{"formula": "TiVB3", "sg": "Cmcm", "xc": "r²SCAN", "distance between nearest boron atoms [angstrom]": 1.74, "dNN(V–B) [angstrom]": 2.25, "dNN(Ti–B) [angstrom]": 2.34}
{"formula": "Ge2 Ni1 Rh1 Sr1", "sg": "I-4m2", "xc": "r²SCAN", "dNN(Ni–Ge) [angstrom]": 2.42, "dNN(Rh–Ge) [angstrom]": 2.42, "dNN(Sr–Ge) [angstrom]": 3.27}
{"formula": "Ni1 Pa1 Pb2 S5", "sg": "Cmc21", "xc": "r²SCAN", "dNN(Ni–S) [angstrom]": 2.26, "dNN(Pa–S) [angstrom]": 2.66, "dNN(Pb–S) [angstrom]": 2.85}
{"formula": "Ru1 Si1 Sn1 Y2", "sg": "C2/m", "xc": "r²SCAN", "dNN(Ru–Si) [angstrom]": 2.39, "dNN(Ru–Sn) [angstrom]": 2.82, "dNN(Y–Si) [angstrom]": 2.92, "dNN(Y–Ru) [angstrom]": 2.97}
{"formula": "O6 Pa1 Pb2 Rb3", "sg": "P-3m1", "xc": "r²SCAN", "dNN(Pb–O) [angstrom]": 2.17, "dNN(Pa–O) [angstrom]": 2.18, "dNN(Rb–O) [angstrom]": 2.99}
{"formula": "Mn1 Se2 Zn1", "sg": "P3m1", "xc": "r²SCAN", "dNN(Zn–Se) [angstrom]": 2.46, "dNN(Mn–Se) [angstrom]": 2.51}
{"formula": "Pd1 Rh5 V3", "sg": "P63/mcm", "xc": "r²SCAN", "dNN(V–Rh) [angstrom]": 2.40, "distance between nearest palladium atoms [angstrom]": 2.66, "distance between nearest rhodium atoms [angstrom]": 2.66}
{"formula": "Fe1 Ga1 Ir1 V1", "sg": "F-43m", "xc": "r²SCAN", "dNN(Fe–Ga) [angstrom]": 2.58, "dNN(V–Fe) [angstrom]": 2.58, "dNN(V–Ir) [angstrom]": 2.58}
{"formula": "Tl3Pu3HfS8", "sg": "R-3m", "xc": "r²SCAN+rVV10", "dNN(Hf–S) [angstrom]": 2.57, "dNN(Pu–S) [angstrom]": 2.76, "dNN(Tl–S) [angstrom]": 3.19}
{"formula": "Cd1 In4 P4 S1", "sg": "R3m", "xc": "r²SCAN+rVV10", "dNN(Cd–P) [angstrom]": 2.50, "dNN(In–S) [angstrom]": 2.50, "dNN(In–P) [angstrom]": 2.53}
{"formula": "GdCrF6", "sg": "R-3", "xc": "r²SCAN+U", "dNN(Cr–F) [angstrom]": 1.91, "dNN(Gd–F) [angstrom]": 2.23}
{"formula": "Co1 Fe3 Mn2 O24 P6", "sg": "P1", "xc": "r²SCAN+U", "dNN(P–O) [angstrom]": 1.51, "dNN(Co–O) [angstrom]": 1.85, "dNN(Fe–O) [angstrom]": 1.89, "dNN(Mn–O) [angstrom]": 1.96}